Calculated properties

When As1 Ba1 Na1 [#189] is calculated with DFT (PBEsol), the elastic Debye temperature θ_D is 240.3 K.